r²SCAN+rVV10 run on free-standing (211) slab of antipolar orthorhombic (Pbca) ZrO2 with 5 cation layers, indices w.r.t. 10.1×5.3×5.1 Å cell, O swapped for 2 F on both sides, 4× per side per 91 Å² (remark: not checked against measurements) finished: average bond length d_avg of surface O coordinated to 3 metal atoms = 2.14 Å, mean Bader charge of 3-coordinate oxygen at the surface = -1.30 e, average bond length d_avg of surface O coordinated to 4 metal atoms = 2.19 Å, mean Bader charge of 4-coordinate oxygen at the surface = -1.34 e
r²SCAN+rVV10 run on Pca2_1 Hf0.5Zr0.5O2 (001) slab in vacuum (6 cation layers), each surface takes up 2 H2O per 26 Å² cell, polar direction c, Hf and Zr ordered in alternate layers, face polarities refer to the film as cut (remark: not checked against measurements; the film left that phase as it relaxed, and what it became depends on the search) finished: mean bond distance from O to its 3 nearest-neighbor cations at the surface the polarization points away from = 2.08 Å, mean net atomic charge from Bader analysis for oxygen bonded to 3 cations on the face at the negative end of the polarisation = -1.29 e
r²SCAN+rVV10 run on 3-cation-layer free-standing (0001) slab of hexagonal wurtzite GaN (P63mc), 2×2 supercell, 3 OH⁻ adsorbed on the positive surface and as many H⁺ on the negative surface per 35 Å² cell (remark: not checked against measurements) finished: average M–O_3c bond length on the positive polar face = 1.98 Å, mean Bader charge qB of μ_3-O at the surface on the positive side of the polarization = -1.31 e